Crystal & Space group & System & Method & Remark & Result \\
\hline
La-Ag-In compound LaAgIn$_5$ & P4/mmm, tetragonal & -0.75% (001) biaxial strain & HSE06 & - & DOS within ~0.2 eV of E$_F$ 0.339 states/eV per atom; E$_{strain}$ 0.669 meV per atom; avg. in-plane stress (+ = tension) -0.609 GPa \\
La-Cu-Pb compound LaCuPb & P6$_3$mc, hexagonal & -0.75% (10-10) biaxial strain & HSE06 & - & calculated bandgap energy 0.00 eV \\
magnesium scandium aluminum telluride MgScAlTe$_4$ & I-4, tetragonal & uniaxially strained by -1% along [110] & r2SCANh & - & calculated bandgap energy 2.18 eV \\
D022 niobium trialuminide & - & +2% (110) biaxial strain & LDA & - & cell volume per atom 15.9 Å3/atom \\
NbAu7 & Fm-3m & - & WC & - & calculated bandgap energy 0.00 eV \\
BaCuPSe$_4$ & I-4, tetragonal & - & TASK & - & calculated bandgap energy 1.81 eV \\
C5FeO5 & C2/c & - & LDA+U & - & electron effective mass 3.88 m₀ \\
zirconium cobalt silicide ZrCoSi & Pnma, orthorhombic & +2.4% (010) biaxial strain & PBEsol & - & cell volume per atom 14.7 Å3/atom \\
L12 Pd3Sn & Pm-3m & - & rSCAN & - & R at 589 nm 68.77 %; optical constant n at 589 nm 3.047; k (589 nm) 4.759; optical constant n at 193 nm 1.431; k (193 nm) 1.708 \\
C20H10Cl8O4 & P-1 & - & LDA & doubtful & electron effective mass 1.94 m₀ \\
CdAl2C & P63/mmc & on the lattice of GaAl2C & r2SCAN & - & DOS within ~0.2 eV of E$_F$ 0.299 states/eV per atom \\
Ca$_7$Sb$_3$O$_2$ & I4/mmm, tetragonal & - & HISS & - & cell volume per atom 24.3 Å3/atom \\
MnTeS$_2$ & R-3m, rhombohedral & +2% (0001) biaxial strain & r2SCAN & - & DOS within ~0.2 eV of E$_F$ 0.557 states/eV per atom; ⟨v$_F$⟩ 4.757 10⁵ m/s; spin polarization near the Fermi level 46.02 %; max. atomic spin moment m$_s$ 4.072 μB \\
copper indium gallium selenide Cu$_2$InGaSe$_4$ & I-4, tetragonal & - & DD-RSH-CAM & - & calculated bandgap energy 2.54 eV \\
Co-Pd-Ni compound Co$_3$Pd$_4$Ni & Pmm2, orthorhombic & - & EAM (force field) & - & lowest optical phonon frequency at Γ (imaginary shown as negative) 44.05 cm^-1 \\
indium copper gallium fluoride InCuGaF$_6$ & P312, trigonal & - & vdW-DF-cx & doubtful: it includes the strain energy of another functional's geometry & formation energy from the elements -2.02 eV atom⁻¹ \\